First-principles data

When intermetallic Ti₂CrAg in P4/mmm is calculated with MACE-MPA-0 (machine-learned potential) (remark: doubtful: it relaxed to a cell whose proportions differ from the given one's by over 8%), the elastic constant C44 is 36.00 GPa, the Poisson's ratio (Hill average) is 0.344, the longitudinal speed of sound in a polycrystal is 4.850 km/s, the transverse speed of sound in a polycrystal is 2.363 km/s and the elastic Debye temperature is 316.2 K. When In2VF6 in C2/m is calculated with GGA-PBEsol, the density is 4.485 g/cm³, the mean distance to the nearest neighbour is 1.991 Å, the lattice constant a is 6.600 Å, the lattice constant b is 7.412 Å, the lattice constant c is 6.433 Å and the β of the conventional cell is 111.8 °. We ran r²SCAN on Ga₃Cd₃Si₂SbO₁₄ in P321 and found that its onset of strong absorption (10 per μm) is 4.421 eV, its reflectance at 589 nm is 9.505 %, its refractive index at 589 nm is 1.891, its extinction coefficient at 589 nm is 0.000, its refractive index at 193 nm is 2.033 and its extinction coefficient at 193 nm is 0.438. When intermetallic BaIr in R3̄m is calculated with MACE-MPA-0 (machine-learned potential), the formation energy is -0.22 eV/atom. We ran r2SCAN+D3(BJ) on C₅Cl₂BrI₂N in P2₁/c and found that its formation energy is 0.04 eV/atom. We ran optB86b-vdW on RhIn3 in P42/mnm and found that its density of states within about 0.4 eV of the Fermi level is 0.351 states/eV per atom. When Pd2MnGa in Fm-3m is calculated with r2SCAN+SOC, the magnetic moment is 1.08 μB/atom. We ran r²SCAN on HfSi₃C₄ in Amm2 and found that its formation energy is -0.17 eV/atom. We ran r²SCAN on KLaZr2O6 in C2/m and found that its volume is 19.0 Å³/atom. We ran PBEsol+U+SOC on alpha-UH₂O₄ (+3% biaxial strain in the (100) plane) and found that its hole mass (harmonic mean over directions) is 1.343 m_e, its energy relative to the unstrained cell is 6.090 meV/atom and its mean in-plane stress, positive in tension is 2.726 GPa. We ran PBEsol+DMFT on the titanium tantalum selenide TiTa₂Se₄ in C2/m and found that its largest lasting moment of a d shell in the paramagnet is 1.008 μB, its largest instantaneous moment of a d shell is 1.768 μB and its mass enhancement of the quasiparticles is 1.910. We ran MACE-MPA-0 (machine-learned potential) on the titanium palladium sulfide TiPdS₂ in P6̄m2 and found that its formation energy is -0.89 eV/atom.